Br substituting for one Ni atom at a depth of 0.2 Å in Al/Ni-terminated NiAl(110) (Br displaced from the lattice site after relaxation) was studied in BEEF-vdW on rescaled rev-vdW-DF2 geometries (remark: the same calculation in rev-vdW-DF2 missed its lab check on pure metals), where its ΔE_sub for μ(Br) = E(HBr gas) − ½ E(H2 gas) and μ(Ni) = E(FM solid Ni) equals -0.35 eV and its segregation energy ΔE_seg referenced to a like site 4.2 Å beneath the surface (negative values favour this site) equals -5.45 eV.

one I atom filling a monovacancy 4.7 Å beneath the Al(111) surface was studied in BEEF-vdW on rescaled rev-vdW-DF2 geometries (remark: the same calculation in rev-vdW-DF2 missed its lab check on pure metals), where its substitution energy of I for Al (I referenced to gas-phase HI minus ½ H2, Al to solid Al) equals 2.74 eV.

Within r2SCAN+rVV10 on rescaled rev-vdW-DF2 geometries, Ni in place of one Ir atom 2.3 Å below the Al/Ir-terminated IrAl(110) surface (remark: the same calculation in rev-vdW-DF2 missed its lab check on pure metals) is found to have an energy of substituting an atom from ferromagnetic solid nickel for iridium, with the removed atom going to solid iridium of 0.67 eV and a segregation energy ΔE_seg referenced to a like site 4.4 Å beneath the surface (negative values favour this site) of -0.29 eV.

Within RPBE on rescaled rev-vdW-DF2 geometries, one Ge atom in Rh(111) (substitutional site, top surface layer) (remark: the same calculation in rev-vdW-DF2 missed its lab check on pure metals) is found to have a ΔE_sub (Ge from Ge(s), Rh to Rh(s)) of -1.50 eV and a segregation energy ΔE_seg referenced to a like site 4.3 Å beneath the surface (negative values favour this site) of -0.93 eV.

Hf_Al in RuAl(100) (Al termination, depth 2.8 Å) was studied in r2SCAN+rVV10 on rescaled rev-vdW-DF2 geometries (remark: the same calculation in rev-vdW-DF2 missed its lab check on pure metals), where its ΔE_sub (Hf from Hf(s), Al to Al(s)) equals -0.29 eV and its segregation energy ΔE_seg referenced to a like site 5.8 Å beneath the surface (negative values favour this site) equals 0.18 eV.

Ti in place of one Cu atom 2.5 Å below the Cu(110) surface was studied in r2SCAN+rVV10 on rescaled rev-vdW-DF2 geometries (remark: the same calculation in rev-vdW-DF2 missed its lab check on pure metals), where its ΔE_sub (Ti from Ti(s), Cu to Cu(s)) equals 0.04 eV and its segregation energy ΔE_seg referenced to a like site 3.7 Å beneath the surface (negative values favour this site) equals -0.28 eV.

Within rev-vdW-DF2, Mo in place of one Si atom 2.7 Å below the Si-terminated hexagonal MoSi2(10-11) surface (remark: this method missed its lab check on pure metals) is found to have a ΔE_sub (Mo from Mo(s), Si to Si(s)) of 1.73 eV and a segregation energy ΔE_seg referenced to a like site 4.5 Å beneath the surface (negative values favour this site) of -0.53 eV.

Within r2SCAN+rVV10 on rescaled rev-vdW-DF2 geometries, Si-doped stepped Ir(211) (one dopant atom on the Ir site 0.7 Å below the surface) (remark: the same calculation in rev-vdW-DF2 missed its lab check on pure metals) is found to have a ΔE_sub (Si from Si(s), Ir to Ir(s)) of -1.57 eV and a segregation energy ΔE_seg referenced to a like site 4.6 Å beneath the surface (negative values favour this site) of -1.27 eV.

O in place of one Si atom 2.8 Å below the Si/Ti-terminated C54-TiSi2(131) surface (axes a < b < c, O relaxes off the site) was studied in BEEF-vdW on rescaled rev-vdW-DF2 geometries (remark: the same calculation in rev-vdW-DF2 missed its lab check on pure metals), where its formation energy of substitutional O on the Si site relative to H2O(g) − H2(g) and Si(s) equals 1.63 eV and its segregation energy ΔE_seg referenced to a like site 4.6 Å beneath the surface (negative values favour this site) equals -0.34 eV.

Within r2SCAN+rVV10 on rescaled rev-vdW-DF2 geometries, the W_Co defect 3.8 Å beneath the Co/Si-terminated (110) surface of CoSi2 (remark: the same calculation in rev-vdW-DF2 missed its lab check on pure metals; metastable, as the impurity lies lower away from the site) is found to have a W-for-Co substitutional energy E_subst (reference states: pure solid W, pure ferromagnetic solid Co) of 2.70 eV.

Within RPBE on rescaled rev-vdW-DF2 geometries, substitutional In at the Ru site 4.2 Å below the Ru/Si-terminated (110) surface of CsCl-type RuSi (remark: the same calculation in rev-vdW-DF2 missed its lab check on pure metals) is found to have a reaction energy of In-for-Ru substitution by InH3 gas, with 3/2 H2(g) and solid Ru as by-products of 2.71 eV.

Ge_Si in ZrSi2(021) (Si termination, depth 0.4 Å) (axes c < a < b) was studied in r2SCAN+rVV10 on rescaled rev-vdW-DF2 geometries (remark: the same calculation in rev-vdW-DF2 missed its lab check on pure metals), where its ΔE_sub (Ge from Ge(s), Si to Si(s)) equals -0.32 eV and its segregation energy ΔE_seg referenced to a like site 5.3 Å beneath the surface (negative values favour this site) equals -0.36 eV.

Si in place of one Ta atom 0.6 Å below the N-terminated ε-TaN(10-11) surface was studied in BEEF-vdW on rescaled rev-vdW-DF2 geometries (remark: the same calculation in rev-vdW-DF2 missed its lab check on pure metals), where its ΔE_sub (Si from Si(s), Ta to Ta(s)) equals 1.20 eV.

Within RPBE on rescaled rev-vdW-DF2 geometries, substitutional Ta on the Si site 0.6 Å below the Ni-terminated δ-Ni2Si(100) surface (lattice parameters b < a < c) (remark: the same calculation in rev-vdW-DF2 missed its lab check on pure metals; the clean slab may be magnetic) is found to have a ΔE_sub (Ta from Ta(s), Si to Si(s)) of 1.65 eV.

Pt substituting for one Si atom at a depth of 4.9 Å in Ni/Si-terminated NiSi(111) (lattice parameters b < a < c) was studied in RPBE on rescaled rev-vdW-DF2 geometries (remark: the same calculation in rev-vdW-DF2 missed its lab check on pure metals), where its ΔE_sub (Pt from Pt(s), Si to Si(s)) equals 1.23 eV.

Within BEEF-vdW on rescaled rev-vdW-DF2 geometries, the B_Nb defect 0.7 Å beneath the Si-terminated (10-12) surface of NbSi2 (B displaced from the lattice site after relaxation) (remark: the same calculation in rev-vdW-DF2 missed its lab check on pure metals; metastable, as the impurity lies over 1 eV lower away from the site) is found to have a reaction energy of B-for-Nb substitution by BH3 gas, with 3/2 H2(g) and solid Nb as by-products of 2.32 eV.

Within r2SCAN+rVV10 on rescaled rev-vdW-DF2 geometries, Ag substituting for one Sc atom at a depth of 4.9 Å in Al/Sc-terminated Al3Sc(111) (remark: the same calculation in rev-vdW-DF2 missed its lab check on pure metals) is found to have a ΔE_sub (Ag from Ag(s), Sc to Sc(s)) of 2.97 eV.

Within BEEF-vdW on rescaled rev-vdW-DF2 geometries, Ga in place of one Mo atom 2.4 Å below the Si-terminated Mo3Si(110) surface (remark: the same calculation in rev-vdW-DF2 missed its lab check on pure metals) is found to have a reaction energy of Ga-for-Mo substitution by GaH3 gas, with 3/2 H2(g) and solid Mo as by-products of 0.05 eV and a segregation energy ΔE_seg referenced to a like site 4.1 Å beneath the surface (negative values favour this site) of -0.11 eV.

Cu in place of one Ni atom in the top plane of the ferromagnetic Ni(111) surface was studied in RPBE on rescaled rev-vdW-DF2 geometries (remark: the same calculation in rev-vdW-DF2 missed its lab check on pure metals), where its Cu-for-Ni substitutional energy E_subst (reference states: pure solid Cu, pure ferromagnetic solid Ni) equals -0.07 eV and its segregation energy ΔE_seg referenced to a like site 4.0 Å beneath the surface (negative values favour this site) equals -0.27 eV.

Within r2SCAN+rVV10 on rescaled rev-vdW-DF2 geometries, Ag in place of one Si atom 4.2 Å below the Si-terminated TaSi2(10-12) surface (remark: the same calculation in rev-vdW-DF2 missed its lab check on pure metals) is found to have a ΔE_sub (Ag from Ag(s), Si to Si(s)) of 2.52 eV.

Within RPBE on rescaled rev-vdW-DF2 geometries, Mo in place of one Ru atom in the top plane of the Ru(10-10) surface (remark: the same calculation in rev-vdW-DF2 missed its lab check on pure metals) is found to have a ΔE_sub (Mo from Mo(s), Ru to Ru(s)) of -0.27 eV and a segregation energy ΔE_seg referenced to a like site 4.6 Å beneath the surface (negative values favour this site) of -0.02 eV.

Ga_Al in Al3Ti(110) (Al termination, depth 4.0 Å) was studied in r2SCAN+rVV10 on rescaled rev-vdW-DF2 geometries (remark: the same calculation in rev-vdW-DF2 missed its lab check on pure metals), where its reaction energy of Ga-for-Al substitution by GaH3 gas, with 3/2 H2(g) and solid Al as by-products equals -1.62 eV.

O in place of one Al atom 4.0 Å below the Al-terminated Al3Ta(110) surface (O relaxes off the site) was studied in BEEF-vdW on rescaled rev-vdW-DF2 geometries (remark: the same calculation in rev-vdW-DF2 missed its lab check on pure metals), where its formation energy of substitutional O on the Al site relative to H2O(g) − H2(g) and Al(s) equals 2.25 eV.

Within BEEF-vdW on rescaled rev-vdW-DF2 geometries, substitutional N at a top-layer Si site of Co/Si-terminated CoSi(100) (N displaced from the lattice site after relaxation) (remark: the same calculation in rev-vdW-DF2 missed its lab check on pure metals; the clean slab may be magnetic) is found to have a reaction energy of N-for-Si substitution by NH3 gas, with 3/2 H2(g) and solid Si as by-products of 2.82 eV.

substitutional Ga at a lattice site 4.0 Å below the ferromagnetic Co(0001) surface was studied in rev-vdW-DF2 (remark: this method missed its lab check on pure metals), where its formation energy of substitutional Ga on the Co site relative to GaH3(g) − 3/2 H2(g) and ferromagnetic Co(s) equals -1.85 eV.

Within BEEF-vdW on rescaled rev-vdW-DF2 geometries, a single Sn_Al defect 2.3 Å beneath the Al-terminated (001) surface of θ-CuAl2 (remark: the same calculation in rev-vdW-DF2 missed its lab check on pure metals) is found to have a ΔE_sub for host + α-Sn(s) → Sn-substituted host + Al(s) of 0.85 eV and a segregation energy ΔE_seg referenced to a like site 4.7 Å beneath the surface (negative values favour this site) of 0.05 eV.

one Ta atom filling a monovacancy 2.1 Å beneath the Mo(110) surface was studied in RPBE on rescaled rev-vdW-DF2 geometries (remark: the same calculation in rev-vdW-DF2 missed its lab check on pure metals), where its ΔE_sub (Ta from Ta(s), Mo to Mo(s)) equals -0.50 eV and its segregation energy ΔE_seg referenced to a like site 4.4 Å beneath the surface (negative values favour this site) equals 0.03 eV.

an Mo atom occupying an Ru site in amorphous Ru50Ti50 (arithmetic mean over sites) was studied in RPBE on r2SCAN geometries (remark: not checked against measurements; a learned potential made the glass), where its substitutional defect formation energy (bulk Mo and bulk Ru reservoirs) equals 0.82 eV.

Ni_Si in IrSi(011) (Si termination, depth 1.5 Å) (lattice parameters b < a < c) was studied in BEEF-vdW on rescaled rev-vdW-DF2 geometries (remark: the same calculation in rev-vdW-DF2 missed its lab check on pure metals), where its energy of substituting an atom from ferromagnetic solid nickel for silicon, with the removed atom going to solid silicon equals 2.29 eV and its segregation energy ΔE_seg referenced to a like site 4.5 Å beneath the surface (negative values favour this site) equals -0.34 eV.

N substituting for one W atom at a depth of 5.1 Å in Si-terminated tetragonal WSi2(112) (N displaced from the lattice site after relaxation) was studied in rev-vdW-DF2 (remark: this method missed its lab check on pure metals), where its reaction energy of N-for-W substitution by NH3 gas, with 3/2 H2(g) and solid W as by-products equals 4.31 eV.

Ta substituting for one Co atom at a depth of 4.1 Å in Al/Co-terminated CoAl(110) was studied in RPBE on rescaled rev-vdW-DF2 geometries (remark: the same calculation in rev-vdW-DF2 missed its lab check on pure metals; run without spin, though it may be magnetic), where its Ta-for-Co substitutional energy E_subst (reference states: pure solid Ta, pure ferromagnetic solid Co) equals 2.63 eV.

a single B-for-Ti substitution 1.3 Å under the Al-terminated (110) face of γ-phase TiAl (hkl relative to the axes of the 4-atom unit cell) was studied in BEEF-vdW on rescaled rev-vdW-DF2 geometries (remark: the same calculation in rev-vdW-DF2 missed its lab check on pure metals; metastable, as a structure with a displaced host atom lies lower), where its reaction energy of B-for-Ti substitution by BH3 gas, with 3/2 H2(g) and solid Ti as by-products equals 1.06 eV and its segregation energy ΔE_seg referenced to a like site 4.2 Å beneath the surface (negative values favour this site) equals 0.14 eV.